First-principles data

| Formula | Space group | Case | Method | Paramagnetic-state persistent on-site moment (one Cartesian component) from dynamical mean-field theory on the frontier bands [Bohr magnetons] | Single-axis instantaneous local moment (frontier-band DMFT) [Bohr magnetons] |
|---|---|---|---|---|---|
| Ca2RuO3Cl | Pc | bands: r2scan, kelvin: 600 | r2SCAN+DMFT on the frontier bands at 600 K, paramagnetic | 0.9 | 1 |